DFT results

When the Rh(hfac)(CO)2/O3 thermal ALD process for Rh on Rh(111) (doses: 10 Pa for 2 s then 100 Pa for 10 s, with 5 s purges, hfac: hexafluoroacetylacetonate) is calculated with a mean-field microkinetic model on r2SCAN+rVV10//rev-vdW-DF2 (worse than guessing on published processes) (remark: this model missed its lab check; the model has no sink for the precursor's carbon, so any that stays limits growth; the slab's lower magnetic state isn't used), the lowest temperature of the ALD window (scanned from 50 to 400 °C) is 350 °C. When a C atom (in C5H13AlO; bonded to 3 H and Al; one of 2 alike) of reacted AlMe2(OiPr) (inserted into a surface Si-O bond) on dehydrated amorphous SiO2 with strained, exposed Si sites and 1.4 free OH/nm² (coverage = 0.69/nm2) is calculated with HSE06 ΔSCF on r2SCAN+rVV10 geometries (remark: not checked against measurements; one small patch, and a learned potential made the glass; the surface is metastable, as it has a lower form; other products may be lower), the core-level C 1s binding-energy shift (relative to C bonded to 3 H and Al in gaseous AlMe2(OiPr)) is -0.63 eV. We ran r2SCAN+rVV10//rev-vdW-DF2 on the reaction Ru(cyclo[C(CHCH3)CHCHCHCH])(EtCp)* → Ru(EtCp)* + cyclo[C(CHCH3)CHCHCHCH]* on Ru(10-11) (remark: the same calculation in rev-vdW-DF2 missed its lab check; close to its periodic image, so may depend on the cell's size; no saddle, and the path may rise further) and found that its energy of the proposed path's top above the adsorbed reactant is 1.30 eV. We ran transition-state theory on r2SCAN+rVV10 with PBEsol's prefactor on an isolated Mo adatom on Ir(110) (remark: this method missed its lab check on barriers; the program warned about an electronic state; the slab's magnetism may be an artefact; the prefactor is assumed, and may be tenfold off) and found that its rate per path of exchange with a surface atom (25 °C) is 0.0015 s⁻¹, its rate per path of exchange with a surface atom (100 °C) is 1.6 s⁻¹, its rate per path of exchange with a surface atom (250 °C) is 4400 s⁻¹ and its rate per path of exchange with a surface atom (400 °C) is 360000 s⁻¹.